{"compound": "KLiCu2Cl4", "space_group": "I222", "method": "TM", "calculated smallest direct gap [eV]": 2.836}